Simulation summary

Within LDA, AsBaO$_{6}$Rh [P312] is found to have a magnetic moment of 0.22 μ_B/atom.
S$_{2}$Sc$_{3}$Se$_{2}$ [C2/m] (+3% isotropic strain within the (001) plane) was studied in MACE-MPA-0 (machine-learned potential), where its cell volume per atom equals 22.4 Å3/atom.
Within r2SCAN, NaLiNi2O4 [P-1] is found to have a formation energy from the elements of -1.46 eV atom⁻¹.
PbGe3Si2N8 [R-3m] was studied in PET-OMat-S (machine-learned potential), where its elastic stiffness constant C$_{44}$ equals 141.0 GPa, its Hill-averaged Poisson ratio equals 0.203, its polycrystalline P-wave velocity equals 7.798 km/s, its polycrystalline transverse sound velocity equals 4.762 km/s and its elastic Debye temperature θ$_{D}$ equals 714.7 K.
Within PBEsol, LaAlF6 [R-3] (remark: doubtful) is found to have a cell volume per atom of 17.3 Å3/atom.
Sc2Sn [P63/mmc] was studied in PBEsol, where its cell volume per atom equals 21.8 Å3/atom.
wurtzite AlN [P63mc] was studied in PBEsol, where its formation energy from the elements equals -1.47 eV atom⁻¹. When it is measured, the formation enthalpy is -318 kJ/mol, or -1.648 eV/atom (hexagonal, 298 K).
Tl2ZrCl4IBr [Cm] was studied in SOGGA, where its mean high-frequency relative permittivity equals 4.328 and its long-wavelength refractive index n$_{∞}$ averaged over polarisation directions equals 2.080.